GaN in P63mc, Mg replacing Ga at an edge-type threading dislocation with an a-type Burgers vector, Burgers vector 1/3⟨11-20⟩, line along [0001], glide plane (1-100), core structure: 5/7 ring, one defect per 10.4 Å of line / dielectric-dependent r2SCAN hybrid on r2SCAN geometries (remark: the same calculation in r2SCAN missed its lab check in Si; an atom probe ranks the edge and mixed cores the other way) / E_b to the dislocation, attraction positive, E_F − E_VBM = 51% of E_g, q = 0 at the core and -1 in the bulk: 1.03 eV
Ge in Fd-3m, Ga replacing Ge at a full screw dislocation, Burgers vector 1/2⟨110⟩, line along ⟨110⟩, core structure: glide set, reconstructed with a double period, one defect per 16.1 Å of line / dielectric-dependent r2SCAN hybrid on r2SCAN geometries (remark: the same calculation in r2SCAN missed its lab check in Si; an electronic state is unsure) / binding energy to the dislocation in charge state -1 (positive = attractive): 0.15 eV